First-principles data

cubic ZnS, Sn dopant on a S site by r2SCAN => tin Bader net charge at a total defect charge of +4 1.06 e, tin Bader net charge at a total defect charge of 0 -0.12 e, tin Bader net charge at a total defect charge of -1 -0.27 e, tin Bader net charge at a total defect charge of -2 -0.37 e